DFT results

ScNb₃C₄ (Pm3̄m) was studied in r2SCAN, where its spin polarization of the current (negative for minority spin) equals 0.0 %, its min. plasma freq. over all directions equals 5.77 eV, its max. eigenvalue of the ω_p tensor equals 5.77 eV, its average resistivity–mean free path product equals 10.7 10⁻¹⁶ Ω m², its ρλ figure of merit along the optimum axis equals 10.7 10⁻¹⁶ Ω m² and its resistivity × electron MFP, worst axis equals 10.7 10⁻¹⁶ Ω m².
Cs6InPb8 (R-3) was studied in r2SCAN+rVV10, where its spin polarization of the current (negative for minority spin) equals 0.0 %, its root mean square Fermi velocity equals 4.54 10⁵ m/s, its min. plasma freq. over all directions equals 0.48 eV, its bulk resistivity times mean free path, ρ_0λ equals 48.7 10⁻¹⁶ Ω m², its ρλ figure of merit along the optimum axis equals 17.1 10⁻¹⁶ Ω m² and its resistivity × electron MFP, worst axis equals 631.4 10⁻¹⁶ Ω m².